When the gas-phase oxidative-addition pathway from MoBr4 + H2O to MoH(OH)Br4 is calculated with PW6B95-D3(BJ)//ωB97X-D3(BJ) (remark: the same calculation in ωB97M-V missed its lab check on activation energies), the H(TS) − H(separated reactants) at 298 K on the triplet (S = 1) surface is 248.8 kJ mol⁻¹. We ran PBEsol ΔSCF on r2SCAN+rVV10 geometries on a surface O atom (bonded to 2 Hf, and to Hf of the adsorbate; 0.1 Å below the adsorbate-free surface's top heavy atom; one of 2 alike) beside the adsorbed product of the step O-H* + (O)2Hf(NMe2)2* → (O)3Hf(NMe2)* + HNMe2 (earlier: Hf(NMe2)4 binds at O-H and loses NMe2 as HNMe2, then the grafted group loses NMe2 as HNMe2 to another O-H) on hydroxyl-covered monoclinic HfO2(001) with a bridging OH density of 7.6 × 10¹⁴ cm⁻² (areal coverage of 0.95 per square nanometer) (remark: its lab check passed, but had no case like this; the product may have lower forms) and found that its O 1s BE (vs. E_vac of the adsorbate-free surface, one-point calibration to experiment) is 535.03 eV and its binding energy offset of the oxygen 1s photoemission peak from the substrate's own peak is -0.38 eV. We ran optB86b-vdW on a bilayer of GaSe-type Ga2SSe (S-Ga-Ga-Se from the bottom) on ZrS2 in AbC CaaC stacking (stacking order: bottom → top, anions: uppercase, in-plane lattices: strained to match) (remark: not checked against measurements; sensitive to the choice of valence shells) and found that its energy relative to AbC AbbA stacking is 76.62 meV per unit cell and its interlayer spacing d (between the facing atomic planes) is 3.586 Å. We ran DFT (r2SCAN) on a Zn atom (bonded to 3 O and 1 H; to 4 O without the defect; 1.78 Å from the defect) at an O vacancy holding one H (charge +1; as H on metal; the missing O was bonded to 4 Zn; nearest metals Zn at 1.9 Å, Zn at 2.0 Å, Zn at 2.0 Å, Zn at 2.6 Å and In at 3.0 Å) in amorphous In-Zn oxide (In:Zn = 1:5) (remark: such values missed their lab check; a learned potential made the glass) and found that its ⁶⁷Zn NQCC (C_Q) is -26.6 MHz and its asymmetry parameter η of the electric field gradient tensor is 0.63.